Computed values

## AuSnSb in No. 215
optPBE-vdW results
enthalpy of formation: 0.0 eV/atom